Relaxed structures from a DFT study of S on Hf's site at the I2 stacking fault on (0001) in Hf (P63/mmc)

They can include metastable forms and reference structures, such as a clean host or a free molecule. Learned potentials proposed many of the starting structures, and made any amorphous part.

A guest at one site (Hf119S), relaxed in r2SCAN:
120
Lattice="9.5955 -5.54 0 0 11.08 0 -1.5993 -0.9233 25.3368" pbc="T T T"
Hf 6.376 -3.698 2.47
Hf 1.576 -0.929 2.465
Hf 4.781 -0.936 2.48
Hf 7.983 -0.93 2.475
Hf -0.017 1.83 2.465
Hf 3.185 1.839 2.467
Hf 6.377 1.837 2.473
Hf 1.58 4.609 2.48
Hf 4.779 4.604 2.473
Hf 7.987 4.612 2.46
Hf -0.014 7.371 2.47
Hf 3.186 7.379 2.475
Hf 4.767 -2.784 5
Hf 7.975 -2.788 4.992
Hf -0.028 -0.016 5.046
Hf 3.172 -0.01 5.004
Hf 6.371 -0.021 4.994
Hf 1.577 2.752 5.004
Hf 4.773 2.756 4.993
Hf 7.969 2.756 4.981
Hf -0.028 5.521 5
Hf 3.167 5.528 4.994
Hf 6.371 5.523 4.981
Hf 1.573 8.301 4.992
Hf 6.366 -3.717 7.502
Hf 7.948 -0.952 7.532
Hf 1.57 -0.935 7.49
Hf 4.742 -0.926 7.545
Hf -0.025 1.827 7.49
Hf 3.172 1.832 7.518
Hf 6.372 1.824 7.521
Hf 1.569 4.57 7.545
Hf 4.765 4.607 7.521
Hf 7.949 4.589 7.461
Hf -0.036 7.372 7.502
Hf 3.149 7.36 7.532
Hf 7.938 -2.792 10.029
Hf 7.931 2.712 10.029
Hf 6.314 5.512 10.029
Hf 1.551 8.271 10.029
Hf 4.777 -2.791 10.062
Hf 3.131 -0.024 10.109
Hf 6.348 -0.018 10.067
Hf 1.544 2.724 10.109
Hf 4.733 2.733 10.077
Hf -0.028 5.532 10.062
Hf 3.158 5.506 10.067
S 0.376 0.217 10.649
Hf 8.059 -4.59 12.586
Hf 6.451 -1.855 12.631
Hf 4.805 0.919 12.641
Hf 8.024 0.987 12.618
Hf 3.199 3.702 12.641
Hf 1.619 6.515 12.631
Hf 4.867 6.456 12.618
Hf 0.054 9.274 12.586
Hf 3.286 -1.875 12.676
Hf 6.38 3.683 12.651
Hf 0.019 3.783 12.676
Hf 1.701 0.982 12.786
Hf 6.447 -3.702 15.136
Hf 8.046 4.645 15.115
Hf 0.018 7.434 15.136
Hf 1.626 -0.941 15.164
Hf 4.818 -0.91 15.188
Hf 8.023 -0.887 15.185
Hf -0.002 1.879 15.164
Hf 3.254 1.879 15.209
Hf 6.424 1.853 15.186
Hf 1.621 4.628 15.188
Hf 4.816 4.637 15.186
Hf 3.243 7.392 15.185
Hf 8.015 -4.611 17.706
Hf 3.216 -1.834 17.726
Hf 6.419 -1.841 17.704
Hf 1.618 0.934 17.717
Hf 4.828 0.934 17.724
Hf 8.022 0.935 17.717
Hf 0.02 3.703 17.726
Hf 3.223 3.714 17.724
Hf 6.424 3.709 17.706
Hf 1.615 6.479 17.704
Hf 4.821 6.48 17.717
Hf 0.014 9.247 17.706
Hf 6.408 -3.683 20.225
Hf 1.608 -0.913 20.231
Hf 4.812 -0.922 20.232
Hf 8.001 -0.919 20.231
Hf 0.013 1.85 20.231
Hf 3.204 1.85 20.231
Hf 6.41 1.859 20.231
Hf 1.608 4.628 20.232
Hf 4.815 4.622 20.231
Hf 8.004 4.621 20.227
Hf 0.015 7.391 20.225
Hf 3.205 7.389 20.231
Hf 7.997 -4.614 22.757
Hf 3.201 -1.844 22.762
Hf 6.399 -1.847 22.763
Hf 1.6 0.924 22.765
Hf 4.802 0.923 22.76
Hf 7.999 0.925 22.759
Hf 0.004 3.694 22.762
Hf 3.2 3.697 22.76
Hf 6.398 3.694 22.764
Hf 1.6 6.465 22.763
Hf 4.801 6.465 22.759
Hf 0.003 9.233 22.757
Hf 6.388 -3.7 25.282
Hf 1.592 -0.93 25.286
Hf 4.788 -0.929 25.283
Hf 7.99 -0.929 25.278
Hf -0.009 1.844 25.286
Hf 3.194 1.844 25.276
Hf 6.39 1.838 25.281
Hf 1.59 4.611 25.283
Hf 4.787 4.614 25.281
Hf 7.991 4.614 25.281
Hf -0.01 7.382 25.282
Hf 3.191 7.383 25.278

A guest at one site (Hf119S), relaxed in r2SCAN:
120
Lattice="9.5955 -5.54 0 0 11.08 0 -1.5993 -0.9233 25.3368" pbc="T T T"
Hf 4.8 -0.931 2.442
Hf 1.593 4.623 2.442
Hf 6.366 -3.701 2.474
Hf 1.536 -0.931 2.462
Hf 7.991 -0.939 2.46
Hf -0.038 1.796 2.462
Hf 6.322 1.782 2.513
Hf 4.705 4.584 2.513
Hf 7.962 4.597 2.479
Hf -0.022 7.363 2.474
Hf 3.182 7.39 2.46
S 3.662 2.114 2.85
Hf 3.249 0.084 4.888
Hf 1.697 2.772 4.888
Hf 8.044 -2.765 4.979
Hf 4.805 -2.721 4.989
Hf 0.021 0.012 5.005
Hf 6.474 -0.013 5.019
Hf 8.002 2.752 4.989
Hf 0.047 5.522 4.989
Hf 3.225 5.613 5.019
Hf 6.384 5.554 4.989
Hf 1.628 8.349 4.979
Hf 4.89 2.823 5.137
Hf 6.429 -3.672 7.51
Hf 1.644 -0.914 7.5
Hf 4.797 -0.88 7.502
Hf 8.019 -0.927 7.528
Hf 3.18 1.836 7.464
Hf 0.031 1.881 7.5
Hf 1.637 4.595 7.502
Hf 8 4.619 7.507
Hf 0.034 7.404 7.51
Hf 3.206 7.408 7.528
Hf 6.456 1.838 7.551
Hf 4.82 4.672 7.551
Hf 4.816 -2.766 10.054
Hf 8.01 -2.766 10.074
Hf 0.014 0.008 10.056
Hf 3.213 0.009 10.052
Hf 6.407 -0.002 10.083
Hf 1.614 2.778 10.052
Hf 4.801 2.772 10.075
Hf 8.016 2.781 10.071
Hf 3.202 5.549 10.083
Hf 0.013 5.554 10.054
Hf 6.417 5.551 10.071
Hf 1.61 8.32 10.074
Hf 8.004 -4.616 12.633
Hf 3.206 -1.843 12.629
Hf 6.401 -1.848 12.635
Hf 1.602 0.925 12.628
Hf 4.802 0.928 12.635
Hf 8.001 0.925 12.633
Hf 0.007 3.698 12.629
Hf 3.205 3.694 12.635
Hf 6.398 3.694 12.632
Hf 1.6 6.468 12.635
Hf 4.802 6.467 12.633
Hf 0.005 9.24 12.633
Hf 6.393 -3.699 15.182
Hf 1.597 -0.927 15.178
Hf 4.792 -0.927 15.179
Hf 7.994 -0.926 15.18
Hf -0.005 1.846 15.178
Hf 3.194 1.844 15.18
Hf 6.393 1.842 15.182
Hf 1.593 4.613 15.179
Hf 4.791 4.615 15.182
Hf 7.992 4.614 15.18
Hf -0.007 7.386 15.182
Hf 3.195 7.386 15.18
Hf 7.986 -4.623 17.718
Hf 3.188 -1.853 17.719
Hf 6.387 -1.853 17.715
Hf 1.589 0.917 17.719
Hf 4.787 0.918 17.723
Hf 7.985 0.917 17.721
Hf -0.011 3.687 17.719
Hf 3.189 3.687 17.723
Hf 6.387 3.687 17.715
Hf 1.589 6.458 17.715
Hf 4.787 6.457 17.721
Hf -0.011 9.227 17.718
Hf 6.376 -3.701 20.239
Hf 1.579 -0.925 20.236
Hf 4.782 -0.935 20.234
Hf 7.974 -0.936 20.241
Hf -0.011 1.83 20.236
Hf 3.17 1.83 20.237
Hf 6.377 1.84 20.243
Hf 1.581 4.609 20.234
Hf 4.782 4.603 20.243
Hf 7.97 4.602 20.236
Hf -0.017 7.373 20.239
Hf 3.176 7.373 20.241
Hf 7.979 -4.626 22.761
Hf 3.167 -1.852 22.761
Hf 6.375 -1.867 22.771
Hf 1.569 0.906 22.827
Hf 4.766 0.915 22.781
Hf 7.967 0.913 22.771
Hf -0.021 3.668 22.761
Hf 3.175 3.67 22.781
Hf 6.368 3.677 22.782
Hf 4.774 6.443 22.771
Hf 1.571 6.455 22.771
Hf -0.017 9.223 22.761
Hf 6.383 -3.73 25.285
Hf 1.575 -0.952 25.273
Hf 4.787 -0.94 25.263
Hf 7.993 -0.939 25.28
Hf -0.037 1.84 25.273
Hf 3.162 1.826 25.277
Hf 6.343 1.805 25.299
Hf 1.58 4.616 25.263
Hf 4.735 4.591 25.299
Hf 7.976 4.605 25.27
Hf -0.039 7.393 25.285
Hf 3.183 7.392 25.28

A guest at one site (Hf119S), relaxed in r2SCAN:
120
Lattice="9.5955 -5.54 0 0 11.08 0 -1.5993 -0.9233 25.3368" pbc="T T T"
Hf 6.372 -3.678 2.486
Hf 7.994 -0.962 2.459
Hf 1.577 -0.91 2.456
Hf 4.766 -0.902 2.459
Hf 0 1.821 2.456
Hf 3.226 1.862 2.486
Hf 6.433 1.864 2.459
Hf 1.602 4.578 2.459
Hf 4.831 4.639 2.459
Hf 8.019 4.63 2.457
Hf 0.001 7.357 2.486
Hf 3.164 7.404 2.459
Hf 0 0 4.94
Hf 4.788 -2.767 4.978
Hf 8.005 -2.779 4.975
Hf 3.185 -0.005 4.975
Hf 6.395 -0.001 4.968
Hf 1.588 2.761 4.975
Hf 4.805 2.774 4.978
Hf 7.997 2.781 4.975
Hf -0.002 5.53 4.978
Hf 3.197 5.539 4.968
Hf 6.407 5.535 4.975
Hf 1.596 8.322 4.975
Hf 6.398 -3.693 7.523
Hf 1.596 -0.921 7.518
Hf 4.8 -0.922 7.517
Hf 7.996 -0.922 7.518
Hf 0 1.842 7.518
Hf 3.199 1.847 7.522
Hf 6.398 1.845 7.518
Hf 1.602 4.618 7.517
Hf 4.797 4.618 7.518
Hf 8.001 4.619 7.518
Hf 0.001 7.387 7.523
Hf 3.199 7.386 7.518
Hf 4.799 -2.772 10.069
Hf 7.996 -2.77 10.067
Hf -0.001 0 10.065
Hf 3.199 -0.001 10.066
Hf 6.396 -0.001 10.067
Hf 1.599 2.771 10.066
Hf 4.793 2.767 10.069
Hf 7.995 2.769 10.066
Hf -0.001 5.542 10.069
Hf 3.198 5.54 10.067
Hf 6.395 5.539 10.066
Hf 1.599 8.31 10.067
Hf 7.997 -4.616 12.638
Hf 3.2 -1.847 12.639
Hf 6.397 -1.846 12.639
Hf 1.599 0.923 12.636
Hf 4.798 0.923 12.639
Hf 7.997 0.925 12.638
Hf 0 3.695 12.639
Hf 3.198 3.694 12.639
Hf 6.398 3.694 12.64
Hf 1.6 6.463 12.639
Hf 4.8 6.463 12.638
Hf 0 9.233 12.638
Hf 6.396 -3.694 15.188
Hf 1.599 -0.924 15.189
Hf 4.797 -0.925 15.19
Hf 7.995 -0.924 15.188
Hf 0 1.847 15.189
Hf 3.197 1.846 15.188
Hf 6.395 1.845 15.189
Hf 1.598 4.616 15.19
Hf 4.795 4.616 15.189
Hf 7.996 4.616 15.186
Hf -0.001 7.386 15.188
Hf 3.197 7.386 15.188
Hf 7.997 -4.622 17.729
Hf 3.2 -1.845 17.732
Hf 6.397 -1.846 17.731
Hf 1.6 0.924 17.725
Hf 4.8 0.923 17.731
Hf 7.997 0.924 17.726
Hf 0.002 3.694 17.732
Hf 3.199 3.696 17.731
Hf 6.403 3.697 17.728
Hf 1.599 6.463 17.731
Hf 4.799 6.464 17.726
Hf -0.004 9.237 17.729
Hf 6.407 -3.703 20.254
Hf 1.585 -0.928 20.255
Hf 4.797 -0.923 20.262
Hf 7.996 -0.932 20.252
Hf -0.012 1.837 20.255
Hf 3.205 1.851 20.252
Hf 6.399 1.86 20.254
Hf 1.599 4.616 20.262
Hf 4.81 4.611 20.254
Hf 7.995 4.616 20.289
Hf -0.003 7.4 20.254
Hf 3.191 7.391 20.252
Hf 7.998 -4.644 22.783
Hf 6.395 -1.887 22.78
Hf 3.166 -1.823 22.78
Hf 1.627 0.94 22.753
Hf 4.836 0.942 22.78
Hf 7.997 0.894 22.752
Hf 0.004 3.654 22.78
Hf 3.234 3.717 22.78
Hf 6.423 3.709 22.784
Hf 1.564 6.482 22.78
Hf 4.773 6.478 22.752
Hf -0.023 9.249 22.783
Hf 6.382 -3.744 25.284
Hf 1.562 -0.885 25.284
Hf 4.797 -0.924 25.284
Hf 7.996 -0.931 25.283
Hf 0.014 1.796 25.284
Hf 3.205 1.851 25.283
Hf 6.449 1.859 25.285
Hf 1.599 4.617 25.284
S 7.998 4.618 25.283
Hf 4.834 4.655 25.285
Hf -0.052 7.399 25.284
Hf 3.191 7.39 25.283

A guest at one site (Hf119S), relaxed in r2SCAN:
120
Lattice="9.5955 -5.54 0 0 11.08 0 -1.5993 -0.9233 25.3368" pbc="T T T"
Hf 6.389 -3.687 2.463
Hf 1.586 -0.914 2.455
Hf 4.795 -0.923 2.469
Hf 7.998 -0.918 2.466
Hf -0.003 1.84 2.46
Hf 3.199 1.856 2.464
Hf 6.39 1.854 2.472
Hf 1.591 4.623 2.473
Hf 4.796 4.616 2.467
Hf 8.002 4.626 2.46
Hf -0.005 7.385 2.465
Hf 3.198 7.393 2.467
Hf 4.797 -2.769 4.979
Hf 8.001 -2.77 4.981
Hf 3.197 0.003 4.979
Hf 6.403 0.002 4.976
Hf 1.589 2.767 4.982
Hf 4.796 2.772 4.985
Hf 7.994 2.784 4.982
Hf -0.002 5.541 4.985
Hf 3.201 5.538 4.976
Hf 6.402 5.538 4.981
Hf 1.598 8.311 4.978
Hf -0.011 0.006 5.053
Hf 6.408 -3.697 7.492
Hf 1.613 -0.93 7.461
Hf 4.816 -0.911 7.501
Hf 7.995 -0.938 7.513
Hf 6.407 1.837 7.524
Hf -0.002 1.855 7.487
Hf 3.193 1.853 7.5
Hf 1.615 4.617 7.524
Hf 4.813 4.629 7.512
Hf 7.991 4.618 7.49
Hf -0.005 7.392 7.5
Hf 3.199 7.37 7.502
Hf 4.825 -2.785 10.023
Hf 3.351 0.057 9.991
Hf 7.962 2.734 10.048
Hf 1.614 2.819 10.048
Hf 4.817 2.771 10.048
Hf 0.009 5.523 10.047
Hf 1.626 8.149 9.989
Hf 7.963 -2.737 10.063
Hf 6.425 0.01 10.052
Hf 3.205 5.512 10.052
Hf 6.354 5.553 10.062
S 1.243 -0.718 11.062
Hf 6.36 -1.853 12.623
Hf 3.193 -1.842 12.635
Hf 7.969 0.944 12.628
Hf 4.788 0.964 12.636
Hf -0.027 3.717 12.641
Hf 3.168 3.711 12.628
Hf 6.365 3.707 12.641
Hf 1.56 6.453 12.637
Hf 4.787 6.5 12.623
Hf 7.925 -4.575 12.674
Hf 1.61 1.052 12.775
Hf -0.106 9.163 12.78
Hf 6.37 -3.678 15.173
Hf 1.581 -0.912 15.208
Hf 4.762 -0.906 15.166
Hf 7.956 -0.908 15.187
Hf -0.054 1.867 15.188
Hf 3.206 1.891 15.206
Hf 6.391 1.864 15.183
Hf 1.582 4.612 15.183
Hf 4.764 4.643 15.186
Hf 7.949 4.652 15.189
Hf -0.034 7.356 15.207
Hf 3.165 7.408 15.166
Hf 7.973 -4.602 17.737
Hf 3.18 -1.835 17.719
Hf 6.374 -1.832 17.718
Hf 1.576 0.945 17.731
Hf 4.781 0.931 17.717
Hf 7.97 0.932 17.734
Hf -0.024 3.711 17.72
Hf 3.181 3.713 17.734
Hf 6.371 3.707 17.722
Hf 1.585 6.476 17.717
Hf 4.774 6.478 17.718
Hf -0.029 9.246 17.733
Hf 6.372 -3.679 20.234
Hf 1.579 -0.91 20.238
Hf 4.782 -0.913 20.233
Hf 7.974 -0.919 20.238
Hf -0.014 1.859 20.237
Hf 3.18 1.854 20.237
Hf 6.375 1.86 20.235
Hf 1.577 4.629 20.235
Hf 4.782 4.631 20.238
Hf 7.977 4.623 20.238
Hf -0.015 7.397 20.237
Hf 3.179 7.395 20.233
Hf 7.982 -4.605 22.76
Hf 3.186 -1.836 22.761
Hf 6.382 -1.839 22.764
Hf 1.585 0.932 22.766
Hf 4.787 0.93 22.762
Hf 7.983 0.934 22.761
Hf -0.011 3.703 22.764
Hf 3.185 3.704 22.762
Hf 6.381 3.701 22.765
Hf 1.585 6.472 22.763
Hf 4.786 6.472 22.763
Hf -0.011 9.241 22.764
Hf 6.387 -3.688 25.281
Hf 1.59 -0.918 25.282
Hf 4.788 -0.917 25.281
Hf 7.987 -0.917 25.273
Hf -0.01 1.853 25.282
Hf 3.191 1.854 25.274
Hf 6.388 1.851 25.281
Hf 1.591 4.622 25.281
Hf 4.786 4.623 25.281
Hf 7.986 4.624 25.281
Hf -0.011 7.392 25.281
Hf 3.189 7.394 25.273

A guest at one site (Hf119S), relaxed in r2SCAN:
120
Lattice="9.5955 -5.54 0 0 11.08 0 -1.5993 -0.9233 25.3368" pbc="T T T"
Hf 6.367 -3.716 2.475
Hf 1.575 -0.936 2.469
Hf 4.761 -0.928 2.468
Hf 7.961 -0.944 2.48
Hf -0.027 1.839 2.469
Hf 3.157 1.827 2.536
Hf 6.361 1.836 2.489
Hf 1.573 4.594 2.468
Hf 4.766 4.597 2.488
Hf 7.957 4.598 2.491
Hf -0.039 7.379 2.475
Hf 3.16 7.373 2.48
Hf 4.77 -2.778 4.981
Hf 7.961 -2.806 4.995
Hf -0.041 -0.019 4.978
Hf 3.162 -0.036 4.975
Hf 6.369 -0.015 4.984
Hf 7.933 2.725 5.012
Hf 1.546 2.764 4.973
Hf 4.758 2.751 4.97
Hf -0.024 5.526 4.981
Hf 3.168 5.53 4.984
Hf 6.323 5.514 5.012
Hf 1.547 8.303 4.995
Hf 6.352 -3.712 7.518
Hf 4.801 -0.967 7.486
Hf 1.504 -0.948 7.499
Hf 7.986 -0.944 7.518
Hf -0.07 1.782 7.499
Hf 1.56 4.646 7.486
Hf 7.934 4.586 7.538
Hf -0.042 7.362 7.517
Hf 3.172 7.394 7.519
Hf 6.299 1.777 7.577
Hf 4.687 4.573 7.577
S 3.664 2.124 8.123
Hf 3.277 0.064 9.967
Hf 1.689 2.813 9.97
Hf 8.064 -2.767 10.066
Hf 4.829 -2.72 10.073
Hf 0.004 0.007 10.082
Hf 6.488 -0.025 10.117
Hf 8.013 2.771 10.088
Hf 0.056 5.548 10.073
Hf 3.219 5.639 10.118
Hf 6.403 5.561 10.089
Hf 1.631 8.374 10.066
Hf 4.939 2.856 10.262
Hf 8.037 -4.592 12.646
Hf 3.236 -1.791 12.57
Hf 6.446 -1.848 12.648
Hf 4.836 0.928 12.626
Hf 8.025 0.945 12.649
Hf 1.664 0.965 12.553
Hf 0.063 3.704 12.571
Hf 3.218 3.731 12.627
Hf 1.619 6.513 12.649
Hf 4.828 6.484 12.649
Hf 0.038 9.262 12.646
Hf 6.454 3.731 12.695
Hf 6.425 -3.688 15.196
Hf 1.632 -0.899 15.156
Hf 4.819 -0.916 15.174
Hf 8.033 -0.915 15.177
Hf 0.034 1.869 15.156
Hf 3.218 1.862 15.163
Hf 6.415 1.851 15.201
Hf 1.613 4.638 15.175
Hf 4.807 4.636 15.201
Hf 8.033 4.643 15.207
Hf 0.014 7.415 15.196
Hf 3.22 7.422 15.177
Hf 8.013 -4.6 17.72
Hf 3.208 -1.832 17.706
Hf 6.41 -1.832 17.713
Hf 1.609 0.933 17.7
Hf 4.808 0.933 17.712
Hf 8.011 0.932 17.719
Hf 0.014 3.701 17.706
Hf 3.208 3.704 17.712
Hf 6.412 3.706 17.721
Hf 1.614 6.474 17.713
Hf 4.808 6.478 17.719
Hf 0.019 9.246 17.72
Hf 6.396 -3.69 20.239
Hf 1.6 -0.917 20.233
Hf 4.796 -0.919 20.233
Hf 7.998 -0.921 20.235
Hf 6.395 1.849 20.239
Hf 0.002 1.851 20.233
Hf 3.197 1.85 20.23
Hf 1.598 4.62 20.233
Hf 4.795 4.621 20.239
Hf 7.997 4.621 20.239
Hf -0.001 7.391 20.239
Hf 3.197 7.393 20.235
Hf 7.986 -4.619 22.766
Hf 3.187 -1.85 22.764
Hf 6.386 -1.847 22.761
Hf 1.589 0.922 22.764
Hf 4.785 0.923 22.767
Hf 7.985 0.92 22.766
Hf -0.012 3.692 22.764
Hf 3.188 3.689 22.767
Hf 6.387 3.692 22.764
Hf 1.59 6.461 22.761
Hf 4.786 6.461 22.766
Hf -0.011 9.232 22.766
Hf 6.372 -3.699 25.285
Hf 1.575 -0.922 25.281
Hf 4.778 -0.933 25.282
Hf 7.969 -0.935 25.288
Hf -0.015 1.832 25.281
Hf 3.166 1.832 25.283
Hf 6.372 1.841 25.288
Hf 1.577 4.611 25.281
Hf 4.777 4.604 25.288
Hf 7.966 4.604 25.287
Hf -0.021 7.374 25.285
Hf 3.171 7.376 25.288

A guest at one site (Hf119S), relaxed in r2SCAN:
120
Lattice="9.5955 -5.54 0 0 11.08 0 -1.5993 -0.9233 25.3368" pbc="T T T"
Hf 3.186 0.022 0.027
Hf 6.401 -3.722 2.474
Hf 1.552 -0.981 2.473
Hf 4.857 -0.965 2.473
Hf 8.017 -0.927 2.472
Hf 0.11 1.793 2.475
Hf 6.36 1.793 2.474
S 2.976 2.394 2.493
Hf 4.711 4.6 2.471
Hf 7.968 4.61 2.472
Hf 1.627 4.675 2.474
Hf -0.008 7.375 2.474
Hf 3.209 7.409 2.472
Hf 3.184 0.031 4.902
Hf 8.023 -2.797 4.964
Hf 4.795 -2.744 4.992
Hf -0.02 -0.001 4.998
Hf 6.391 0.004 4.999
Hf 1.607 2.782 5.01
Hf 4.777 2.763 4.979
Hf 7.968 2.752 4.977
Hf 0.016 5.533 4.996
Hf 6.358 5.522 4.984
Hf 3.191 5.622 5.024
Hf 1.595 8.328 4.993
Hf 6.398 -3.693 7.506
Hf 1.614 -0.911 7.506
Hf 4.775 -0.914 7.51
Hf 7.99 -0.939 7.51
Hf 3.202 1.829 7.456
Hf -0.005 1.851 7.511
Hf 6.395 1.855 7.516
Hf 1.602 4.611 7.518
Hf 4.787 4.599 7.51
Hf 7.994 4.606 7.515
Hf -0.008 7.389 7.513
Hf 3.199 7.395 7.534
Hf 4.799 -2.773 10.066
Hf 7.991 -2.774 10.062
Hf -0.003 -0.004 10.068
Hf 3.195 -0.002 10.052
Hf 6.394 -0.004 10.065
Hf 1.604 2.764 10.067
Hf 4.79 2.764 10.061
Hf 7.994 2.768 10.068
Hf -0.008 5.541 10.058
Hf 3.196 5.539 10.076
Hf 6.393 5.541 10.056
Hf 1.592 8.305 10.063
Hf 7.993 -4.621 12.631
Hf 3.195 -1.849 12.631
Hf 6.397 -1.849 12.634
Hf 1.597 0.921 12.632
Hf 4.796 0.92 12.632
Hf 7.994 0.92 12.634
Hf 0 3.689 12.63
Hf 3.197 3.69 12.636
Hf 6.394 3.691 12.632
Hf 1.596 6.459 12.633
Hf 4.797 6.461 12.636
Hf -0.002 9.231 12.636
Hf 6.395 -3.696 15.183
Hf 1.598 -0.928 15.183
Hf 4.794 -0.928 15.179
Hf 7.994 -0.926 15.182
Hf -0.003 1.844 15.18
Hf 3.196 1.843 15.183
Hf 6.394 1.843 15.18
Hf 1.595 4.613 15.18
Hf 4.795 4.614 15.182
Hf 7.993 4.614 15.181
Hf -0.004 7.383 15.183
Hf 3.195 7.384 15.181
Hf 7.996 -4.618 17.723
Hf 3.198 -1.848 17.722
Hf 6.395 -1.848 17.721
Hf 1.598 0.922 17.723
Hf 4.798 0.92 17.721
Hf 7.996 0.921 17.723
Hf -0.003 3.69 17.722
Hf 3.2 3.691 17.724
Hf 6.396 3.693 17.72
Hf 1.598 6.463 17.719
Hf 4.797 6.461 17.724
Hf -0.001 9.231 17.723
Hf 6.395 -3.697 20.245
Hf 4.796 -0.928 20.242
Hf 7.991 -0.927 20.247
Hf 0.006 1.839 20.242
Hf 3.189 1.837 20.244
Hf 6.394 1.845 20.241
Hf 1.598 4.614 20.233
Hf 4.795 4.613 20.249
Hf 7.994 4.611 20.242
Hf -0.003 7.386 20.244
Hf 3.199 7.387 20.242
Hf 1.596 -0.922 20.25
Hf 7.997 -4.613 22.779
Hf 6.393 -1.861 22.783
Hf 3.178 -1.836 22.779
Hf 1.603 0.906 22.832
Hf 4.796 0.929 22.773
Hf 7.992 0.924 22.778
Hf 0.005 3.684 22.772
Hf 3.191 3.674 22.777
Hf 6.397 3.684 22.779
Hf 1.602 6.473 22.76
Hf 4.801 6.462 22.784
Hf 0.016 9.246 22.782
Hf 3.202 -3.666 25.282
Hf 6.428 -3.725 25.31
Hf 4.792 -0.919 25.276
Hf 3.182 1.839 25.292
Hf 6.371 1.824 25.298
Hf 0.015 1.857 25.272
Hf -1.577 4.607 25.28
Hf 4.759 4.598 25.291
Hf 7.982 4.616 25.278
Hf 1.594 4.691 25.253
Hf -0.005 7.406 25.282

A guest at one site (Hf119S), relaxed in r2SCAN:
120
Lattice="9.5955 -5.54 0 0 11.08 0 -1.5993 -0.9233 25.3368" pbc="T T T"
Hf 1.584 -0.902 2.387
Hf 1.609 4.575 2.445
Hf 6.333 -3.652 2.504
Hf 4.783 -0.912 2.474
Hf 7.994 -0.948 2.474
Hf -0.016 1.839 2.485
Hf 3.206 1.858 2.477
Hf 6.429 1.858 2.456
Hf 4.832 4.638 2.465
Hf 8.009 4.628 2.466
Hf -0.001 7.392 2.478
Hf 3.176 7.397 2.473
Hf 0.013 -0.012 4.921
Hf 4.787 -2.768 4.997
Hf 8 -2.778 4.981
Hf 3.179 -0.008 4.971
Hf 6.398 0.003 4.977
Hf 1.597 2.773 4.975
Hf 4.806 2.765 4.976
Hf 7.991 2.772 4.98
Hf 0.013 5.535 4.973
Hf 3.197 5.536 4.972
Hf 6.414 5.538 4.976
Hf 1.599 8.331 4.973
Hf 6.398 -3.694 7.529
Hf 1.6 -0.922 7.51
Hf 4.8 -0.921 7.52
Hf 8.001 -0.921 7.516
Hf 0.003 1.838 7.52
Hf 3.203 1.845 7.52
Hf 6.4 1.846 7.522
Hf 1.603 4.617 7.518
Hf 4.8 4.616 7.514
Hf 8.006 4.619 7.518
Hf 0.005 7.385 7.52
Hf 3.198 7.385 7.521
Hf 4.801 -2.771 10.071
Hf 7.999 -2.771 10.065
Hf 0.001 0 10.061
Hf 3.2 0 10.065
Hf 6.399 -0.001 10.067
Hf 1.6 2.771 10.064
Hf 4.795 2.768 10.068
Hf 7.998 2.769 10.066
Hf 0.001 5.542 10.068
Hf 3.201 5.539 10.066
Hf 6.397 5.538 10.064
Hf 1.601 8.31 10.066
Hf 7.999 -4.617 12.635
Hf 3.202 -1.847 12.637
Hf 6.399 -1.845 12.638
Hf 1.601 0.925 12.634
Hf 4.801 0.923 12.638
Hf 7.999 0.925 12.636
Hf 0.003 3.695 12.638
Hf 3.2 3.694 12.638
Hf 6.4 3.694 12.638
Hf 1.602 6.465 12.637
Hf 4.801 6.464 12.635
Hf 0.002 9.234 12.638
Hf 6.401 -3.693 15.186
Hf 1.601 -0.923 15.186
Hf 4.8 -0.925 15.187
Hf 7.997 -0.921 15.185
Hf 0.001 1.846 15.186
Hf 3.198 1.847 15.184
Hf 6.399 1.846 15.186
Hf 1.601 4.616 15.188
Hf 4.798 4.614 15.187
Hf 7.997 4.618 15.186
Hf 0 7.387 15.186
Hf 3.199 7.387 15.183
Hf 8 -4.625 17.724
Hf 3.2 -1.843 17.725
Hf 6.402 -1.844 17.728
Hf 1.604 0.923 17.723
Hf 4.801 0.925 17.722
Hf 8.001 0.924 17.725
Hf 0.004 3.694 17.726
Hf 3.203 3.695 17.73
Hf 6.409 3.698 17.727
Hf 1.598 6.464 17.723
Hf 4.8 6.464 17.714
Hf -0.001 9.237 17.734
Hf 6.401 -3.701 20.242
Hf 3.207 1.843 20.25
Hf -0.002 1.851 20.249
Hf 6.392 1.852 20.246
Hf 4.818 4.616 20.25
Hf 3.189 7.391 20.23
Hf 1.579 -0.929 20.256
Hf 4.799 -0.918 20.25
Hf 8.01 -0.925 20.253
Hf 1.599 4.615 20.256
Hf 8.008 4.605 20.303
Hf 0 7.411 20.253
Hf 7.98 -4.62 22.745
Hf 4.733 6.507 22.731
Hf 6.394 -1.87 22.759
Hf 3.182 -1.833 22.762
Hf 1.607 0.937 22.758
Hf 4.831 0.937 22.78
Hf 7.995 0.93 22.756
Hf 0.011 3.652 22.791
Hf 3.236 3.718 22.771
Hf 6.411 3.71 22.772
Hf 1.576 6.477 22.762
Hf -0.021 9.262 22.854
S 7.626 -6.021 25.273
Hf 6.337 -3.697 25.281
Hf 1.674 -0.913 25.283
Hf 4.813 -0.925 25.282
Hf 7.988 -0.944 25.281
Hf -0.009 1.721 25.281
Hf 3.217 1.867 25.281
Hf 6.467 1.859 25.282
Hf 1.622 4.597 25.282
Hf 4.853 4.682 25.284
Hf 0.009 7.314 25.282
Hf 3.178 7.387 25.282
